With r2SCAN+rVV10, we obtain for the (001) surface of AgCuInGaTe4 (space group I-4) (ending in half a plane of Te over CuIn, from the bulk band edges) an electron affinity χ of 3.96 eV.
Calculations on the (011̄2) face of Ca₂YSbO₆ (space group R3̄, #148) (CaO-terminated, with CaO beneath, from the bulk band edges) with r2SCAN meta-GGA yield an electron affinity χ of 0.29 eV.
Calculations on the (100) surface of Ba2Si3O8 (space group P21/c) (ending in O over Ba, from the bulk band edges) with HSE06 hybrid DFT yield an electron affinity χ of 0.87 eV.
With r2SCAN meta-GGA, we obtain for the (100) face of Sm₂SCl₄ (space group C2/c, #15) (Cl-terminated, with Sm beneath, from the bulk band edges) (remark: 4f levels left out) an electron affinity χ of 3.91 eV.
With r2SCAN meta-GGA, we obtain for the (100) face of Ag₃SbO₄ (space group P4₁22, #91) (Ag-terminated, with 2 O beneath, from the bulk band edges) an electron affinity χ of 5.38 eV.
Calculations on the (001) face of PbFCl-type praseodymium oxychloride (Cl-terminated, with Pr beneath, from the bulk band edges) with r2SCAN meta-GGA (remark: 4f levels left out) yield an electron affinity χ of 2.34 eV.
Calculations on the (100) face of harmunite (calcium ferrite) (Ca-terminated, with O beneath, from the bulk band edges) with r2SCAN+U yield an electron affinity χ of 2.64 eV.
With HSE06 hybrid DFT, we obtain for the (111) face of sulvanite-type copper tantalum telluride (Ta-terminated, with Te beneath, from the bulk band edges) an electron affinity χ of 2.45 eV.
With HSE06 hybrid DFT, we obtain for the (0001) face of Li₃LaAs₂ (space group P3̄m1, #164) (terminated by a half layer of Li, with Li and As beneath, from the bulk band edges) an electron affinity χ of 2.47 eV.
Calculations on the (100) face of quadruple perovskite CaCu₃Mn₄O₁₂ (space group Im3̄, #204) (terminated by 2 O, with 2 O and 4 Mn beneath, from the bulk band edges) with r2SCAN meta-GGA yield an electron affinity χ of 6.00 eV.
Calculations on the (122) face of Na₂Cu₅Si₄O₁₄ (space group P1̄, #2) (terminated by O (out of SiO), with O, Si, Si (out of SiO) and O beneath, from the bulk band edges) with r2SCAN meta-GGA yield an electron affinity χ of 4.80 eV.
With r2SCAN meta-GGA, we obtain for the (211) surface of Mg3P2 (space group Ia-3) (ending in half a plane of Mg2P2 over MgP, from the bulk band edges) an electron affinity χ of 3.66 eV.
With HSE06 hybrid DFT, we obtain for the (110) face of magnesium orthovanadate (space group Cmce, #64) (O-terminated, with a half layer of O and MgVO beneath, from the bulk band edges) an electron affinity χ of 4.02 eV.
With HSE06 hybrid DFT, we obtain for the (011) face of YCuS₂ (space group P2₁2₁2₁, #19) (Cu-terminated, with S beneath, from the bulk band edges) an electron affinity χ of 3.94 eV.
With r2SCAN+rVV10, we obtain for the (110) surface of rock-salt CsH (space group Fm-3m) (ending in half a plane of CsH over CsH, from the bulk band edges) an electron affinity χ of 0.85 eV.
Calculations on the (101̄) face of Na₆Be₈O₁₁ (space group P1̄, #2) (Na-terminated, with Na and O beneath, from the bulk band edges) with HSE06 hybrid DFT yield an electron affinity χ of -1.34 eV.
Calculations on the (111) face of BaNiO₂ (space group Cmcm, #63) (terminated by a half layer of Ba, with O beneath, from the bulk band edges) with HSE06 hybrid DFT yield an electron affinity χ of 1.15 eV.
Calculations on the (001) face of H-type lanthanum disilicate (O-terminated, with LaO₃ beneath, from the bulk band edges) with HSE06 hybrid DFT yield an electron affinity χ of 0.54 eV.
Calculations on the (101̄1) face of scandium carbodiimide (space group R3̄c, #167) (CN₂-terminated, with N beneath, from the bulk band edges) with HSE06 hybrid DFT yield an electron affinity χ of 3.25 eV.
Calculations on the (001) surface of Rb2WS4 (space group Pnma) (ending in Rb over 2 S, from the bulk band edges) with r2SCAN+rVV10 yield an electron affinity χ of 3.01 eV.
With HSE06 hybrid DFT, we obtain for the (201̄) face of ordered AgAlTe₀.₅S₁.₅ (space group C2, #5) (Ag-terminated, with S beneath, from the bulk band edges) an electron affinity χ of 3.64 eV.
Calculations on the (100) surface of Ba2BiInSe5 (space group Cmc21) (ending in Ba2BiInSe5 over Ba2BiInSe5, from the bulk band edges) with HSE06 hybrid DFT yield an electron affinity χ of 3.34 eV.
With r2SCAN+U, we obtain for the (001) surface of LiCrP2O7 (space group P21) (ending in O over PO and O, from the bulk band edges) an electron affinity χ of 6.19 eV.
With r2SCAN meta-GGA, we obtain for the (0001) face of SrZn(CO₃)₂ (space group R3̄, #148) (terminated by a half layer of Zn, with CO₃ beneath, from the bulk band edges) an electron affinity χ of 2.06 eV.
Calculations on the (100) surface of AgInAl4Te8 (space group C2) (ending in Te (out of AlTe2) over AlTe (out of AlTe2) and Te, from the bulk band edges) with r2SCAN+rVV10 yield an electron affinity χ of 4.68 eV.
With r2SCAN+rVV10, we obtain for the (011) surface of YPSe3S (space group P-1) (ending in Se over S, from the bulk band edges) an electron affinity χ of 4.45 eV.
With r2SCAN meta-GGA, we obtain for the (111) face of Cu₃GaAl₂Se₆ (space group C2, #5) (terminated by 3 Cu, with 3 Se, 3 Cu, 3 Se and 3 Al beneath, from the bulk band edges) an electron affinity χ of 4.01 eV.
With HSE06 hybrid DFT, we obtain for the (113̄) face of Y₆OsI₁₀ (space group P1̄, #2) (terminated by 4 I (out of Y₄OsI₁₀), with Y, Y₄OsI₆ (out of Y₄OsI₁₀) and Y beneath, from the bulk band edges) an electron affinity χ of 3.83 eV.
Calculations on the (010) face of KAuS₅ (space group Ibam, #72) (S-terminated, with 2 S and AuS₂ beneath, from the bulk band edges) with HSE06 hybrid DFT yield an electron affinity χ of 3.87 eV.
With HSE06 hybrid DFT, we obtain for the (001) face of CaN₂F₂ (space group C2/m, #12) (N-terminated, with N beneath, from the bulk band edges) an electron affinity χ of 1.81 eV.
Calculations on the (011) face of Ga₂SnSe₄ (space group Cccm, #66) (terminated by 2 Se, with Ga beneath, from the bulk band edges) with HSE06 hybrid DFT yield an electron affinity χ of 4.11 eV.
With r2SCAN+rVV10, we obtain for the (101̄4) face of GeAs₂Se₄ (space group R3̄m, #166) (Se-terminated, with As beneath, from the bulk band edges) an electron affinity χ of 4.37 eV.